DFT results

We ran DFT-r2SCAN on an O vacancy with 2 N in place of 2 O beside it near the interface of amorphous Al2O3 on amorphous InGaZnO4 (distance from interface 1 into the amorphous InGaZnO4: 2.4 Å) (remark: one site in one model; one charge is only metastable; the glass itself may hold the carrier; a nearby site is lower; a lower state of another sort isn't counted; the defect moves or rebonds away from this site; includes a wider rearrangement of the stack; the same calculation in HSE06 missed its lab check) and found that its defect level (+2/+1) above E_V of a-InGaZnO4 is 2.29 eV.
When a single oxygen vacancy with an added NH unit near the amorphous SiO2/amorphous InGaZnO4 heterointerface (distance from interface 1 into the amorphous SiO2: 5.6 Å) is calculated with HISS (remark: one site in one model; the same calculation in HSE06 missed its lab check), the defect level (+2/+1) above E_V of a-InGaZnO4 is 1.06 eV and the defect level (+1/0) above E_V of a-InGaZnO4 is 1.98 eV.